Computed values

1. Zr2AlAs [Amm2, orthorhombic]: DFT (r2SCAN) mean atomic volume 18.9 A^3/atom
2. La2Zn3Al5 [Ibam, orthorhombic]: DFT (r2SCAN) unscreened Drude plasma energy 3.62 eV, lowest unscreened intraband plasma energy over electric-field directions 2.62 eV, energy of the lowest plasmon mode 13.36 eV, absorptance averaged over the solar spectrum in the opaque limit 39 %, visible transmittance T_vis at a film thickness of 10 nm 17 %, hyperbolic bandwidth 0.00 eV
3. V3CS3 [P21/m, monoclinic]: DFT (r2SCAN) average Bader volume of V 8.6 Å³, average Bader volume of C 11.5 Å³, average Bader volume of S 20.7 Å³
4. LiLa2MnSe5 [Cmc21, orthorhombic]: DFT (r2SCAN) E_f -1.77 eV per atom
5. CaAu2GaSn [P4/nmm, tetragonal]: DFT (r2SCAN) plasma energy ħω_p 5.50 eV, rms band velocity at the Fermi level 7.75 ×10⁵ m/s, product of electrical resistivity ρ and carrier mean free path λ 13.5 ×10⁻¹⁶ Ω m², lowest plasma frequency ωp 3.68 eV, largest principal value of ωp 6.22 eV, product of resistivity and electron mean free path along the most favourable axis 10.5 ×10⁻¹⁶ Ω m²
6. Sr6Te5Se [C2/m]: r2SCAN+rVV10 hole effective mass along a direction 8° from [10−1] 0.71 m0, hole mass mh (⊥ to that direction) 0.70 m0
7. NiAu2Sn4 [C2/m, monoclinic]: DFT (r2SCAN) C11 162 GPa, C12 50.6 GPa, C13 51.8 GPa, C22 122 GPa, C23 75.9 GPa, C33 118 GPa
8. Y2AsSe [R-3m, rhombohedral]: DFT (r2SCAN) centre of gravity of the occupied Se 4p states with respect to the Fermi energy -4.93 eV
9. Y2MgPt4Al3 [P-4m2]: DFT (r2SCAN) (remark: metallic, and in good metals electrons carry most of the heat) bulk-to-shear modulus ratio 3.62, speed of sound (longitudinal) 4.33 km/s, transverse wave speed cT 1.95 km/s, Debye sound velocity vD 2.19 km/s, Debye temperature TD 247 K, minimum lattice thermal conductivity 0.65 W m⁻¹ K⁻¹
10. RbSrPO4 [P21/m]: DFT (r2SCAN) mean atomic volume 17.2 A^3/atom
11. AsIF8 [C2/c, monoclinic]: r2SCAN+rVV10 E_above_hull 40 meV/atom, atomisation energy per atom 3.11 eV per atom, density ρ 3.78 g/cc, spin-orbit-corrected formation energy per atom -1.955 eV per atom
12. La2Mg16Pd [R3m, rhombohedral]: DFT (r2SCAN) La 5d orbital occupancy per atom 3.0, centre of gravity of the occupied La 5d states with respect to the Fermi energy -1.17 eV, La 4f orbital occupancy per atom 0.1, centre of gravity of the occupied La 4f states with respect to the Fermi energy -0.88 eV, Pd 4d orbital occupancy per atom 9.6, centre of gravity of the occupied Pd 4d states with respect to the Fermi energy -2.61 eV
13. Ba5Ag4In [P4/mmm, tetragonal]: DFT (r2SCAN) 450 nm reflectance 55 %, 550 nm reflectance 37 %, 633 nm reflectance 31 %, 650 nm reflectance 34 %
14. CrThSe3 [Pnma, orthorhombic]: DFT (r2SCAN) hole mass along the a-axis 1.8 m0, effective mass of holes in the c direction 2.6 m0, b-axis hole mass mh,b 4.5 m0
15. Si2O3Cl2 [R-3, rhombohedral]: r2SCAN+rVV10 shifted to the HSE06 gap lowest photon energy with direct absorption coefficient α_dir ≥ 1 μm⁻¹ 7.76 eV, calculated offset of the absorption onset above the band gap 0.43 eV, lowest photon energy with direct absorption coefficient α_dir ≥ 10 μm⁻¹ 9.12 eV, direct absorption coefficient at 589 nm 0.00 per μm, ideal solar conversion efficiency of a 0.5 micron thick PV cell without phonon-assisted absorption 0.0 %
16. Mg9In2Ga [P4/mmm]: DFT (r2SCAN) (remark: metallic, and in good metals electrons carry most of the heat) bulk-to-shear modulus ratio 1.93, speed of sound (longitudinal) 4.81 km/s, transverse wave speed cT 2.66 km/s, Debye sound velocity vD 2.97 km/s, Debye temperature TD 318 K, minimum lattice thermal conductivity 0.73 W m⁻¹ K⁻¹